Calculated properties

compound & symmetry & method & remark & result \\
\hline
LiGeSbF$_{6}$ & P3, No. 143 & r2SCAN+rVV10 shifted to the HSE06 gap & - & optical absorption edge at 1 μm⁻¹ (direct transitions only) 5.51 eV; computed blueshift of the absorption onset from the bandgap 0.16 eV; optical absorption edge at 10 μm⁻¹ (direct transitions only) 5.88 eV; coefficient of direct absorption for 589 nm light 0.00 per μm; photovoltaic efficiency limit of a 0.5 μm film from direct optical transitions 0.0 % \\
Cs$_{4}$AmF$_{10}$ & C2/m, No. 12 & r2SCAN meta-GGA & - & effective density of states in the valence band at 300 K 1.1e+21 cm^-3; splitting between the top valence band and the next same-spin band 0.47 eV; absolute VBM↑–VBM↓ separation 0.65 eV \\
Sc$_{2}$Mg$_{2}$Ag$_{3}$Zn & P$\bar{4}$m2, No. 115 & r2SCAN meta-GGA & - & Bader volume averaged over Sc sites 12.0 Å^3; Bader volume averaged over Mg sites 6.4 Å^3; Bader volume averaged over Ag sites 28.7 Å^3; Bader volume averaged over Zn sites 25.7 Å^3 \\
La$_{7}$Hf & Fm$\bar{3}$m, No. 225 & r2SCAN meta-GGA & - & d ln μ/d ln V of the magnetic moment μ 10.4; bulk modulus 27.7 GPa \\
L12 Hf$_{3}$Al & - & r2SCAN meta-GGA & - & interband ε$_{2}$ at 3 eV 16; interband ε$_{2}$ at 5 eV 6.9 \\
Fr2TlInCl6 & Fm-3m & r2SCAN + spin-orbit coupling & - & hole-band spin splitting 0.00 meV; valence-band spin-splitting coefficient α 0.00 eV Å; conduction-band spin splitting 0.00 meV; spin-splitting strength α in the conduction band 0.00 eV Å \\
Mn$_{2}$Ga & Pnma, No. 62 & r2SCAN meta-GGA & - & B$_{0}$ 77 GPa \\
Rb5Tl3O & Cmcm & r2SCAN meta-GGA & - & 2p-projected electron count per O site in the occupied bands 5.3; DOS-weighted average of E − E$_{VBM}$ over occupied O 2p states -1.61 eV \\
TiPdPtGa & F$\bar{4}$3m, No. 216 & r2SCAN meta-GGA & - & volume 15.1 Å3/atom \\
CoTa$_{2}$S$_{5}$ & Cmcm, No. 63 & r2SCAN+rVV10 & - & electronic density of states N(E$_{F}$) with SO coupling 0.14 per eV per atom; spin-orbit-corrected cohesive energy E$_{coh}$ 5.52 eV/atom \\
ordered CoGe$_{0.5}$Si$_{0.5}$ & P2$_{1}$, No. 4 & r2SCAN meta-GGA & metallic, and in good metals electrons carry most of the heat & Pugh ratio (K/G) 1.96; P-wave velocity V$_{P}$ 6.60 km s⁻¹; transverse acoustic velocity 3.63 km s⁻¹; average sound velocity 4.05 km s⁻¹; Debye characteristic temperature 538 K; minimum lattice contribution to the thermal conductivity 1.5 W m-1 K-1 \\
Hf$_{2}$MoPd & P4/mmm, No. 123 & r2SCAN meta-GGA & - & average QTAIM charge of Hf 1.28 e; average QTAIM charge of Mo -1.14 e; average QTAIM charge of Pd -1.41 e \\
Ba$_{3}$Pt$_{7}$Al$_{2}$ & R$\bar{3}$m, No. 166 & r2SCAN meta-GGA & - & electric field gradient V$_{zz}$ at Al -2.80 ×10²¹ V/m²; asymmetry parameter of the electric field gradient at Al 0.00; modulus of the aluminum nuclear quadrupole coupling e²Qq/h 9.92 MHz; highest NQR transition frequency for Al 2.98 MHz \\
ZrAl$_{2}$B$_{28}$ & P1, No. 1 & r2SCAN meta-GGA & - & energy above the hull (EAH) 3 meV/atom; atomization energy per atom 6.13 eV/atom; ρ 3.05 g/cm^3 \\
LaFe$_{2}$Al$_{8}$ & Pbam, No. 55 & r2SCAN meta-GGA & - & ΔH$_{f}$ -0.35 eV/atom \\
ordered Hg$_{0.5}$Cd$_{0.5}$Br$_{2}$ & P$\bar{4}$m2, No. 115 & r2SCAN+rVV10 & - & 5d-projected electron count per Hg site in the occupied bands 10; DOS-weighted average of E − E$_{VBM}$ over occupied Hg 5d states -5.59 eV; 4d-projected electron count per Cd site in the occupied bands 10; DOS-weighted average of E − E$_{VBM}$ over occupied Cd 4d states -7.31 eV; 4p-projected electron count per Br site in the occupied bands 5.6; DOS-weighted average of E − E$_{VBM}$ over occupied Br 4p states -1.53 eV \\